Simulation summary

DFT (r2SCAN) predicts that FeMnTa4 (P4/mmm) has a formation energy from the elements of -0.05 eV/atom. r2SCAN+rVV10 gives Ga2PdTe5Zn (P3m1) a formation energy from the elements of -0.34 eV/atom. DFT (r2SCAN) gives CoMnPtSi (F-43m) a formation energy from the elements of -0.51 eV/atom. DFT (r2SCAN) gives Ga9O8 (C2/m) a formation energy from the elements of -1.52 eV/atom.